First-principles data

VFeCoSi (F-43m) by r2SCAN -> number of 3p electrons per silicon atom in filled states 3.2, mean energy of the filled silicon 3p states measured from the Fermi level -4.81 eV
La2MgZn3 (P-3m1) by r2SCAN -> hyperbolic window width 0.00 eV, average interband contribution to Im(ε) in the 800–2500 nm range 49
orthorhombic FeRh14Zn (Amm2) by r2SCAN -> cell volume per atom 13.7 A^3/atom
orthorhombic AuGa4S7 (Pmn2_1) by r2SCAN+rVV10 -> number of 5d electrons per gold atom in filled states 9.5, centroid of the occupied Au 5d PDOS (E_VBM = 0) -3.17 eV, number of 4s electrons per gallium atom in filled states 1.0, centroid of the occupied Ga 4s PDOS (E_VBM = 0) -7.59 eV, number of 4p electrons per gallium atom in filled states 1.7, number of 3p electrons per sulfur atom in filled states 4.5
CsAuO (I4/mmm) by r2SCAN+rVV10 -> enthalpy of formation -0.95 eV/atom
triclinic Ba2P2TeO9 (P-1) by r2SCAN -> mean atoms-in-molecules (AIM) charge on Ba 1.69 e, mean atoms-in-molecules (AIM) charge on P 3.85 e, mean atoms-in-molecules (AIM) charge on Te 2.47 e, mean atoms-in-molecules (AIM) charge on O -1.51 e
triclinic Ca2Fe3O8 (P-1) by r2SCAN+U -> enthalpy of formation -1.98 eV/atom
tetragonal PrAu2Si2 (I4/mmm) by r2SCAN -> average atomic basin volume of praseodymium from Bader analysis 20.1 Å3, average atomic basin volume of gold from Bader analysis 21.9 Å3, average atomic basin volume of silicon from Bader analysis 16.1 Å3